Calculated properties

orthorhombic Mo5Cr3 (Cmmm, orthorhombic) / r²SCAN / logarithmic derivative of the magnetic moment with respect to volume 8.20 / bulk modulus of elasticity 222 GPa